First-principles data

1. Mg$_4$SiGe(11$\bar{2}$0) [R$\bar{3}$m], t$_{film}$ = 11.2 Å: r²SCAN+D3(BJ) electron affinity (EA) 3.55 eV